Simulation summary

Calculations on Ru$_4$Sm$_3$Ge$_{13}$ in Pm-3n with DFT-r2SCAN yield a shear elastic modulus of 60.4 GPa, a Young's modulus E of 155 GPa, a transverse contraction ratio of 0.28, a density of 8.07 g/cm³, a bulk modulus B of 119 GPa and a universal anisotropy index (5G_V/G$_R$ + K$_V$/K$_R$ − 6) of 0.00.
Calculations on CdLiRbS$_2$ in I-4m2 with r2SCAN+rVV10 yield a shear elastic modulus of 16.5 GPa, a Young's modulus E of 41.9 GPa, a transverse contraction ratio of 0.27, a density of 3.76 g/cm³, a bulk modulus B of 29.7 GPa and a universal anisotropy index (5G_V/G$_R$ + K$_V$/K$_R$ − 6) of 0.73.
Calculations on K$_2$Mg(H$_2$P$_2$O$_7$)$_2$·2H$_2$O in P-1 with DFT-r2SCAN yield a shear elastic modulus of 13.7 GPa, a Young's modulus E of 34.6 GPa, a transverse contraction ratio of 0.26, a density of 2.28 g/cm³, a bulk modulus B of 22.8 GPa and a universal anisotropy index (5G_V/G$_R$ + K$_V$/K$_R$ − 6) of 1.8. In the lab, KMg0.5(H2P2O7)(H2O) (alloy, triclinic, P-1) shows a density of 2.257 g/cm³ (X-ray density).
Calculations on Mo$_4$FeSr$_5$O$_{15}$ in P1 with r2SCAN+U yield a shear elastic modulus of 86.5 GPa, a Young's modulus E of 222 GPa, a transverse contraction ratio of 0.28, a density of 5.85 g/cm³, a bulk modulus B of 169 GPa and a universal anisotropy index (5G_V/G$_R$ + K$_V$/K$_R$ − 6) of 0.13.